Task: estimate the PBEsol result for the orthorhombic GeSiO₄(0 1 0) surface in Cmmm, No. 65 (d_slab = 9.2 Å).
Answer: surface energy σ 1.24 J/m2

Task: estimate the r2SCAN result for monoclinic MoCrSi₂ in P2₁, No. 4.
Answer: DOS within ~0.2 eV of E_F 0.818 states/eV per atom